With r2SCAN meta-GGA, we obtain for Au6In3Sb2 in P21/c an enthalpy of formation of -0.09 eV per atom.